Simulation summary

We ran PBEsol+SOC on a neutral niobium-on-titanium antisite defect (Nb_Ti) in tetragonal TiNbSi2As2 (P4mm, #99) (24-atom cell, from the pure elements) and found that its defect formation enthalpy ΔHf is 0.12 eV.
When a (11-20)-oriented surface of rhombohedral Sc3S2 (R-3m, #166) (5.3 Å film) is calculated with HISS (remark: doubtful: it includes the strain energy of another functional's geometry), the specific surface energy is 1.22 J m⁻².